{"compound": "bare AlN(10-10) surface", "system": "surface Al atom (bonded to 3 N, and to Cl of the adsorbate; 0.1 Å above the adsorbate-free surface's top heavy atom) beside reacted BCl3 (split into BCl2 (on Al and N) and Cl (on Al)), adsorption density 1.08 nm⁻²", "method": "HSE06 ΔSCF on r2SCAN+rVV10 geometries", "remark": "its lab check passed, but had no case like this; its calibration, in a metal, may not carry over; other products may be lower", "Al 2p3/2 XPS binding energy referred to the vacuum level of the surface before adsorption and calibrated to a single measured peak [eV]": 77.58}
{"compound": "reaction CCHCHCCHC* → CHCCHCHC* + C* on Rh(111) precovered with 4.0 CO per nm²", "system": "supercell area of 1.01 nm²", "method": "harmonic transition-state theory on rev-vdW-DF2", "remark": "this method missed its lab check on clean surfaces' barriers", "log10(kf/s⁻¹) at 200 °C": -0.7, "log10(kf/s⁻¹) at 300 °C": 1.8, "log10(kf/s⁻¹) at 400 °C": 3.6, "log10 of the reverse reaction rate per site in s⁻¹ at unit coverages and 300 °C": 2.6}
{"compound": "amorphous In-Ga-Zn-O (In:Ga:Zn = 3:1:2)", "system": "In atom (bonded to 5 O; to 6 O without the defect; 2.52 Å from the defect) at an O vacancy (charge 0; the missing O was bonded to 2 In and 2 Zn; nearest metals Zn at 1.7 Å, In at 2.0 Å, Zn at 2.3 Å, In at 2.5 Å and In at 3.2 Å)", "method": "HSE06 on r2SCAN geometries", "remark": "such values missed their lab check, which had only other elements; a learned potential made the glass; it may ionize in a larger cell; the sign means little, as η is near 1", "¹¹⁵In quadrupolar coupling constant C_Q [MHz]": 200}
{"compound": "formation of CH3COOH and SiH2(OH)(OSiH2SiH3) from CH3C(O)OOH and SiH2(OH)(SiH2SiH3) in aqueous solution", "system": "1 M in pure H2O, no dissociation, no explicit solvent waters", "method": "r2SCAN-D4/SMD//B3LYP-D4", "remark": "checked against only a few measurements", "Gibbs free energy change for the reaction at 25 °C [kJ mol⁻¹]": -504.4}
{"compound": "amorphous In-Ga-Zn-O (In:Ga:Zn = 1:3:2)", "system": "O atom (bonded to 2 Ga and 1 Zn; 3.61 Å from the defect) at an O vacancy (charge +2; the missing O was bonded to 1 In, 1 Ga and 1 Zn; nearest metals Zn at 1.7 Å, Ga at 2.0 Å, In at 2.3 Å, Ga at 2.6 Å and Ga at 2.8 Å)", "method": "r2SCAN", "remark": "such values missed their lab check; a learned potential made the glass", "¹⁷O QCC (C_Q) [MHz]": 4.22, "electric field gradient asymmetry parameter": 0.21}
{"compound": "electron-impact dissociative attachment of IF7 gas forming IF6 and F⁻", "method": "PBE0-D3(BJ)//ωB97X-D3(BJ)", "remark": "not checked against measurements", "0 K thermochemical threshold energy [eV]": -1.98}
{"compound": "O-precovered Ru(0001) (0.25 ML, hcp sites, 2×2)", "system": "N atom (bonded to 2 H and C, and to Ru of the surface; donating an H bond to O) of intact adsorbed BuNH2, adsorption density 0.99 nm⁻²", "method": "r2SCAN ΔSCF on r2SCAN+rVV10 geometries", "remark": "its lab check passed, but had no case like this", "binding energy Eb of the nitrogen 1s level with respect to the Fermi energy after calibration to one experimental line [eV]": 399.59}
{"compound": "Ge(110):H", "system": "reaction SnH4(g) + H* → SnH3* + H2(g) (exchange with a surface group; the two bonds swap partners) at a surface Ge atom, 1.36 nm² supercell", "method": "HSE06-D3(BJ)//r2SCAN+rVV10", "remark": "not checked against measurements", "activation energy with respect to the adsorbed reactant [eV]": 1.79, "ΔE‡ measured from the infinitely separated reactants [eV]": 1.53, "energetic span of the reaction path, desorption included (largest rise from any state to a later one) [eV]": 1.79}
{"compound": "amorphous In-Ga-Zn-O (In:Ga:Zn = 3:1:1)", "system": "In atom (neighbours O at 2.13, 2.14, 2.15, 2.18, 2.31 and 2.31 Å; nearest metal In at 3.19 Å; 4.79 Å from the defect) at an O vacancy (charge +1; the missing O was bonded to 4 In; nearest metals In at 1.9 Å, In at 2.1 Å, In at 2.3 Å, In at 2.8 Å and Zn at 3.8 Å)", "method": "HSE06 on r2SCAN geometries", "remark": "not checked against measurements; a learned potential made the glass; the structure isn't a minimum in HSE06; this method's Ga and In couplings were 30 to 70% too small in two measured radicals; the isotropic part lacks core polarization; this form is never the stable one in HSE06", "isotropic part of the ¹¹⁵In hyperfine tensor [MHz]": 55.0, "smallest-magnitude eigenvalue of the In-115 hyperfine matrix [MHz]": 52.1, "intermediate-magnitude principal value of the ¹¹⁵In hyperfine tensor [MHz]": 52.5, "largest-magnitude principal value of the ¹¹⁵In hyperfine tensor [MHz]": 60.3}
{"compound": "3C-SiC", "space_group": "F-43m", "system": "interstitial O, neutral", "method": "HSE06 (partly with r2SCAN force constants) + T-matrix and Boltzmann transport", "remark": "the same calculation in r2SCAN missed its lab check; from a small supercell, whose images affect the defect strongly; rough, as an atom is too loosely held to be harmonic", "concentration of defects at which the phonon thermal conductivity at room temperature falls by 10% [per cm³]": 6.6e+18, "concentration of defects at which the phonon thermal conductivity at room temperature falls by 50% [per cm³]": 9.7e+19}
{"compound": "alpha-quartz SiO2", "space_group": "P3221", "system": "F on O's site next to interstitial F, charge -1, spin 1/2, about C1 symmetry, nucleus: F with 1 Si at 1.74 Å, part of the defect, 2.19 Å from the atom with the most spin", "method": "PBEsol on HSE06 geometries", "remark": "this charge is never the stable one", "site spin magnetisation (Voronoi-cell integration) [electrons]": 0.105}
{"compound": "amorphous In-Ga-Zn-O (In:Ga:Zn = 1:1:2)", "system": "Zn atom (bonded to 4 O; 3.78 Å from the defect) at an O vacancy (charge 0; the missing O was bonded to 1 In, 1 Ga and 2 Zn; nearest metals Ga at 1.7 Å, Zn at 1.7 Å, In at 1.8 Å, Zn at 2.3 Å and In at 3.4 Å)", "method": "HSE06 on r2SCAN geometries", "remark": "such values missed their lab check; a learned potential made the glass", "⁶⁷Zn NQCC (C_Q) [MHz]": 34.8}
{"compound": "MoO2(NH2)* → MoO2* + NH2* on the Mo/N-terminated β-Mo2N(001) surface", "method": "rev-vdW-DF2", "dTS(Mo-N), breaking bond [angstrom]": 3.06, "absolute value of the transition-state imaginary frequency, frozen slab [cm⁻¹]": 145, "Q_ads^TS (Bader, net) [e]": -1.34, "zero-point energy correction to the forward activation energy [eV]": -0.05}
{"compound": "the reaction CHCCHCC* → CCCHCC* + H* on Al/Rh-terminated RhAl(110)", "method": "r2SCAN+rVV10//rev-vdW-DF2", "remark": "the same calculation in rev-vdW-DF2 missed its lab check", "energy barrier for the surface reaction from the adsorbed initial state [eV]": 1.08}
{"compound": "wurtzite GaN", "space_group": "P63mc", "system": "interstitial W, net spin 0 μB at charge +4 and 1 μB at charge +3, in a metastable form at charge +4", "method": "HSE06", "remark": "such values missed their lab check", "E_rel (q = +4, from the q = +3 geometry) [eV]": 0.64, "Huang-Rhys parameter for charge state +4, from the relaxed geometry of charge state +3": 20, "effective phonon energy at charge +4, +4/+3 configuration coordinate [meV]": 27, "E_rel (q = +3, from the q = +4 geometry) [eV]": 0.69, "Huang-Rhys parameter for charge state +3, from the relaxed geometry of charge state +4": 20, "effective phonon energy at charge +3, +4/+3 configuration coordinate [meV]": 29}
{"compound": "amorphous In-Zn oxide (In:Zn = 1:1)", "system": "O atom (bonded to 3 In and 1 Zn; 3.51 Å from the defect) at interstitial H (charge -1; as a hydroxyl; nearest metals Zn at 2.3 Å, In at 2.5 Å, In at 2.6 Å, In at 2.8 Å and In at 2.8 Å)", "method": "HSE06 on r2SCAN geometries", "remark": "such values missed their lab check; a learned potential made the glass; metals trap two of the electrons, and in HSE06 such forms are almost never as stable as charge +1; includes a lasting rearrangement of the glass", "¹⁷O QCC (C_Q) [MHz]": 2.13}
{"compound": "Si2H6/Si(100) adsorption system, bare p(2×2) substrate with buckled dimers", "system": "intact molecule, surface coverage 0.85 nm^-2", "method": "RPBE-D3//r2SCAN+rVV10", "remark": "the same calculation in r2SCAN+rVV10 missed its lab check; at best metastable, as a reacted form is lower in r2SCAN+rVV10", "adsorption energy (negative if bound) [eV]": -0.47}
{"compound": "an O vacancy in a stack of monoclinic ZrO2(010) between TiN(001) electrodes with 5.5 more O per nm²", "system": "4.2 Å from the electrode's outer plane at interface 2, in the monoclinic ZrO2, at a site bonded to 3 Zr, 9.2×10¹³ per cm²", "method": "HSE06", "remark": "one site in one model", "Bader electrons gained by the electrode from the defect": 0.93, "minimum Zr–Zr separation across the vacancy [angstrom]": 3.66}
{"compound": "gas-phase reaction MoO2Br2 + B(OH)(OSiH3)2 → MoO(OB(OSiH3)2)(OH)Br2", "system": "second reactant: a molecular model of boron's hydroxyl; surface modeled: silica", "method": "PBE0-D3(BJ)//ωB97X-D3(BJ)", "remark": "not checked against measurements; part of the path wasn't followed, so the barrier may be higher", "Δ‡H at 298 K (singlet PES, referenced to separated reactants) [kJ mol⁻¹]": 76.9}
{"compound": "amorphous InGaZnO4 of low density (5.24 g/cm³)", "system": "Zn atom (bonded to 4 O at 1.88 to 2.21 Å), defect-free, quenched sample 2", "method": "r2SCAN", "remark": "such values missed their lab check; a learned potential made the glass; the sign means little, as η is near 1", "⁶⁷Zn NQCC (C_Q) [MHz]": 31.1, "electric field gradient asymmetry parameter": 0.98}
{"compound": "gas-phase dissociation Mo(cod)(CO) → Mo(CO) + cod", "system": "cod: 1,5-cyclooctadiene", "method": "r2SCAN-D4//ωB97X-D3(BJ)", "remark": "not checked against measurements", "bond cleavage energy at 0 K [eV]": 2.82}
{"compound": "HfO2 (polar orthorhombic, Pca2_1) co-doped with Y on 3.12% and Sc on 3.12% of cation sites, with charge-compensating vacancies on 1.56% of the O sublattice", "system": "no applied stress, random alloy modelled by one Hf30YScO63 SQS, single-domain, axis convention: 1 the longest axis, 3 parallel to P on the fluorite-referenced branch", "method": "PBEsol", "remark": "not checked against measurements", "C11 [GPa]": 375, "C22 [GPa]": 384, "C33 [GPa]": 382, "C23 [GPa]": 130, "C13 [GPa]": 118, "C12 [GPa]": 150}
{"compound": "SiO2 on Si(001) (model 2)", "system": "O atom (bonded to 2 Si at 1.59 Å with an angle of 163°; 3.6 Å from the defect's centre; 3.9 Å into the amorphous SiO2 from the interface) at an O vacancy (charge 0; 2.5 Å into the amorphous SiO2 from the interface) in a stack", "method": "PBEsol ΔSCF on HSE06 geometries", "remark": "atoms' shifts narrowly missed their lab check; one small model of the interface", "change in the same atom's O 1s binding energy on introducing the defect [eV]": -0.09, "initial-state part of the defect-induced O 1s BE shift (same atom, with vs. without the defect) [eV]": -0.08, "final-state component of the O 1s CLS vs. the same atom in the defect-free cell [eV]": -0.01}
{"compound": "ceria (CeO2)", "space_group": "Fm-3m", "system": "As(O) center, under the most favourable growth conditions for the dopant, Δμ_As = 0 eV and Δμ_O = -3.28 eV relative to the elemental phases", "method": "r2SCAN with HSE06 band edges", "remark": "an unsure finite-size correction; not checked against measurements", "defect formation energy of the +7 charge state for EF at the valence band edge [eV]": -10.54, "defect formation energy of the +6 charge state for EF at the valence band edge [eV]": -8.36, "defect formation energy of the +5 charge state for EF at the valence band edge [eV]": -8.07, "formation energy ΔEf with the Fermi level at the center of the bandgap [eV]": 1.00}